amorphous indium zinc oxide with an atomic In:Zn ratio of 2:1, In atom (bonded to 4 O; to 5 O without the defect; 2.40 Å from the defect) at an O vacancy (charge 0; the missing O was bonded to 2 In and 2 Zn; nearest metals In at 1.7 Å, Zn at 2.2 Å, In at 2.4 Å, Zn at 2.6 Å and Zn at 3.3 Å) by r²SCAN (remark: not checked against measurements; a learned potential made the glass; with the core hole its sign may differ) -> initial-state In 1s binding-energy shift (relative to its element's mean in the defect-free film) 0.40 eV, initial-state In 1s binding-energy shift (relative to the same atom without the defect) 0.54 eV